## monolayer MoS2, after replacing 5.7 S per nm² by F, reaction S(surface) + 1/2 F2(g) → F(surface) + 1/2 S2(g), 1.40 nm² cell
rev-vdW-DF2//r2SCAN+rVV10 results
remark: not checked against measurements; a rebuilt layer, which a real surface needn't reach
average reaction energy from zero to this coverage: -0.18 eV

## NH₂/NH-terminated β-Si₃N₄(0001) (6.0/6.0 per nm²) after swapping 0.7 NH₂ per nm² for Cl, reaction NH2(surface) + HCl(g) → Cl(surface) + NH3(g), 1.50 nm² cell
RPBE//r2SCAN+rVV10 results
remark: not checked against measurements
average reaction energy from zero to this coverage: -0.49 eV

## aluminum (110) surface, bare before adsorption, with 17.8 × 10¹⁴ N atoms/cm² adsorbed, reaction NH3(g) → N(surface) + 3/2 H2(g), 0.90 nm² cell
RPBE//r2SCAN+rVV10 results
remark: r2SCAN+rVV10 missed its lab check; a rebuilt layer, which a real surface needn't reach
average reaction energy from zero to this coverage: -0.86 eV

## molybdenum (110) surface, bare before adsorption, with 7.2 × 10¹⁴ S atoms/cm² adsorbed, reaction H2S(g) → S(surface) + H2(g), 0.84 nm² cell
RPBE//r2SCAN+rVV10 results
remark: r2SCAN+rVV10 missed its lab check
average reaction energy from zero to this coverage: -2.35 eV

## initially bare anatase TiO2(101), after replacing 7.8 O per nm² by 2 F each, reaction O(surface) + 2 HF(g) → 2 F(surface) + H2O(g), 1.16 nm² cell
r2SCAN+rVV10 results
remark: not checked against measurements; a rebuilt layer, which a real surface needn't reach
average reaction energy from zero to this coverage: -1.30 eV
mean differential reaction energy over the coverage step from 5.2 per nm² to this coverage: -0.84 eV

## surface obtained by adsorbing 5.1 HCl per nm² on the bare (111) face of bixbyite-structured In₂O₃, reaction HCl(g) → HCl(surface, split or whole), 1.78 nm² cell
r2SCAN+rVV10 results
remark: not checked against measurements; a rebuilt layer, which a real surface needn't reach
average reaction energy from zero to this coverage: -1.85 eV
mean differential reaction energy over the coverage step from 3.4 per nm² to this coverage: -1.35 eV

## initially clean (101̄0) surface of AlN after 1.1 N per nm² have each been replaced by 3 Br, reaction N(surface) + 3/2 Br2(g) → 3 Br(surface) + 1/2 N2(g), 0.93 nm² cell
HSE06//r2SCAN+rVV10 results
remark: not checked against measurements
average reaction energy from zero to this coverage: -5.21 eV

## initially bare CoSi2(111), ending in a Si-Co-Si trilayer, after adsorbing 24.6 F per nm², reaction F(g) → F(surface), 1.10 nm² cell
rev-vdW-DF2//r2SCAN+rVV10 results
remark: not checked against measurements; a rebuilt layer, which a real surface needn't reach
average reaction energy from zero to this coverage: -5.01 eV

## 4H-SiC(0001), with one H on each top Si atom, after adsorbing 6.1 O per nm², reaction O(g) → O(surface), 0.98 nm² cell
r2SCAN+rVV10 results
remark: this method missed its lab check on metals; a rebuilt layer, which a real surface needn't reach; on the hexagonally stacked one of this polytype's two terraces; this coverage is unstable against its neighbours, or a lower structure was missed
average reaction energy from zero to this coverage: -6.69 eV

## GaN(0001) with a mixed termination of 75% Ga–NH₂ and 25% Ga–NH₃, after F replaces 2.9 × 10¹⁴ NH₂ per cm², reaction NH2(surface) + 1/2 F2(g) → F(surface) + 1/2 N2(g) + H2(g), 1.05 nm² cell
rev-vdW-DF2//r2SCAN+rVV10 results
remark: not checked against measurements; the polar slab has an unscreened field
average reaction energy from zero to this coverage: -2.97 eV

## rearranged form of amorphous Al2O3 with F, after replacing 3.6 O per nm² by 2 F each, reaction O(surface) + F2(g) → 2 F(surface) + 1/2 O2(g), 1.11 nm² cell
r2SCAN+rVV10 results
remark: not checked against measurements; a rebuilt layer, which a real surface needn't reach; one patch of a glass that a learned potential made
average reaction energy from zero to this coverage: -4.75 eV

## bare InP(110) following fluorine adsorption, 12.2 × 10¹⁴ cm⁻² F added, reaction 1/2 F2(g) → F(surface), 1.47 nm² cell
rev-vdW-DF2//r2SCAN+rVV10 results
remark: r2SCAN+rVV10 missed its lab check on metals; a rebuilt layer, which a real surface needn't reach
average reaction energy from zero to this coverage: -3.29 eV
mean differential reaction energy over the coverage step from 10.9 per nm² to this coverage: -3.28 eV

## TiN(111), with a full layer of O in the places of the next N, after adsorbing 19.4 F per nm², reaction HF(g) → F(surface) + 1/2 H2(g), 0.93 nm² cell
r2SCAN+rVV10 results
remark: not checked against measurements; a rebuilt layer, which a real surface needn't reach
average reaction energy from zero to this coverage: -0.79 eV

## copper (111) surface, bare before adsorption, with 18.2 × 10¹⁴ N atoms/cm² adsorbed, reaction N(g) → N(surface), 0.66 nm² cell
rev-vdW-DF2//r2SCAN+rVV10 results
remark: r2SCAN+rVV10 missed its lab check; a rebuilt layer, which a real surface needn't reach
average reaction energy from zero to this coverage: -3.99 eV

## previously adsorbate-free (100) face of MgO loaded with 2.8 HBr per square nanometer, reaction HBr(g) → HBr(surface, split or whole), 1.41 nm² cell
RPA@PBEsol//r2SCAN+rVV10 results
remark: not checked against measurements; a rebuilt layer, which a real surface needn't reach
average reaction energy from zero to this coverage: -1.26 eV

## nickel (111) surface, bare before adsorption, with 6.4 × 10¹⁴ Cl atoms/cm² adsorbed, reaction HCl(g) → Cl(surface) + 1/2 H2(g), 0.62 nm² cell
RPBE//r2SCAN+rVV10 results
remark: r2SCAN+rVV10 missed its lab check; its electronic state is in doubt
average reaction energy from zero to this coverage: -0.76 eV

## aminated monoclinic HfO2(001), with 3.8 bridging NH2 and 3.8 bridging OH per nm², after adsorbing 1.9 HCl per nm², reaction HCl(g) → HCl(surface, split or whole), 1.05 nm² cell
rev-vdW-DF2//r2SCAN+rVV10 results
remark: not checked against measurements; a rebuilt layer, which a real surface needn't reach; the starting surface has a lower form
average reaction energy from zero to this coverage: -1.89 eV
mean differential reaction energy over the coverage step from 0.9 per nm² to this coverage: -1.91 eV

## silanol-terminated α-cristobalite SiO₂(101) (4.9 single silanols/nm²) with 3.7 OH/nm² replaced by F, reaction OH(surface) + HF(g) → F(surface) + H2O(g), 1.63 nm² cell
rev-vdW-DF2//r2SCAN+rVV10 results
remark: not checked against measurements
average reaction energy from zero to this coverage: -0.31 eV
mean differential reaction energy over the coverage step from 2.5 per nm² to this coverage: -0.30 eV

## initially bare Ge(100), with buckled dimers (p(2×2)), after adsorbing 3.1 HCl per nm², reaction HCl(g) → HCl(surface, split or whole), 1.28 nm² cell
RPBE//r2SCAN+rVV10 results
remark: r2SCAN+rVV10 missed its lab check on metals
average reaction energy from zero to this coverage: -1.30 eV
mean differential reaction energy over the coverage step from 1.6 per nm² to this coverage: -1.30 eV

## (010) surface of NiSi (indexed in Pnma with b as the shortest axis), initially clean, following adsorption of 3.5 fluorine atoms per nm², reaction 1/2 F2(g) → F(surface), 1.13 nm² cell
r2SCAN+rVV10 results
remark: not checked against measurements; the starting surface has a lower form
average reaction energy from zero to this coverage: -4.66 eV
mean differential reaction energy over the coverage step from 0.9 per nm² to this coverage: -4.65 eV

## ruthenium (101̄0) surface, bare before adsorption, with 13.1 × 10¹⁴ O atoms/cm² adsorbed, reaction O(g) → O(surface), 0.92 nm² cell
RPBE//r2SCAN+rVV10 results
remark: r2SCAN+rVV10 missed its lab check; r2SCAN+rVV10's magnetism here may be an artefact
average reaction energy from zero to this coverage: -4.79 eV

## originally adsorbate-free Si(100) with buckled dimer rows in p(2×2) order, with 1.7 Cl nm⁻² added by adsorption, reaction 1/2 Cl2(g) → Cl(surface), 1.18 nm² cell
RPBE//r2SCAN+rVV10 results
remark: r2SCAN+rVV10 missed its lab check on metals
average reaction energy from zero to this coverage: -2.38 eV

## initially bare Si0.5Ge0.5(100), with buckled dimers (p(2×2)), after adsorbing 1.6 HF per nm², reaction HF(g) → HF(surface, split or whole), 1.23 nm² cell
r2SCAN+rVV10 results
remark: this method missed its lab check on metals; one random arrangement of the alloy
average reaction energy from zero to this coverage: -2.69 eV
mean differential reaction energy over the coverage step from 0.8 per nm² to this coverage: -2.76 eV

## initially bare wurtzite ZnO(10-10), after adsorbing 6.0 H per nm², reaction H(g) → H(surface), 1.34 nm² cell
rev-vdW-DF2//r2SCAN+rVV10 results
remark: not checked against measurements
average reaction energy from zero to this coverage: -2.66 eV

## initially bare Pt(110), after adsorbing 1.1 Cl per nm², reaction Cl(g) → Cl(surface), 0.87 nm² cell
RPBE//r2SCAN+rVV10 results
remark: r2SCAN+rVV10 missed its lab check; its electronic state is in doubt; r2SCAN+rVV10's magnetism here may be an artefact
average reaction energy from zero to this coverage: -2.89 eV

## hydroxylated rutile SnO2(110), with 4.7 terminal OH and 4.7 bridging OH per nm², after adsorbing 1.6 HF per nm², reaction HF(g) → HF(surface, split or whole), 1.29 nm² cell
r2SCAN+rVV10 results
remark: not checked against measurements; sensitive to the slab's thickness
average reaction energy from zero to this coverage: -1.01 eV
mean differential reaction energy over the coverage step from 0.8 per nm² to this coverage: -1.07 eV